Formula  Space group  Theory  Remark  Energy of formation [eV per atom]
BaNi2Si  R3m  r²SCAN+rVV10  -  -0.35
Pb2HgSnTe4  R3m  r2SCAN  -  -0.31
VAg2  Cmcm  r2SCAN  doubtful: it includes the strain energy of another functional's geometry  0.29
Sc5Bi  Cmmm  PET-MAD-S 1.6 (machine-learned potential)  -  -0.28
Al5N2P2Sb  I-4m2  r2SCAN  -  -0.63
CdSnCl6  R-3  PET-OMat-S (machine-learned potential)  -  -1.13
Y4AlIn3O12  P-1  OFR2  doubtful: it includes the strain energy of another functional's geometry  -2.84
WTi2S2Se4  P3m1  r²SCAN+D3(BJ)  -  -1.04